We ran r²SCAN on RuAl7 [P4/mmm] and found that its phonon-limited resistivity at 300 K is 11 μΩ cm. When Sc2AgCu [Cmcm] is calculated with r²SCAN, the phonon-limited resistivity at 300 K is 27 μΩ cm. When Cu3Zn [P6_3/mmc] is calculated with PBEsol, the phonon-limited resistivity at 300 K is 3 μΩ cm. We ran PBEsol on ZnCu5 [P4/mmm] and found that its phonon-limited resistivity at 300 K is 3 μΩ cm.